Simulation summary

Formula; System; Theory; Volume per cation site [Å³]; C/a ratio
Mg/Mo co-substituted GaN in the layered hexagonal phase, kept flat, with cation-site fractions of 12.5% and 4.17%, respectively; fully relaxed, single Ga40Mg6Mo2N48 SQS; r2SCAN+rVV10; 22.45; 1.390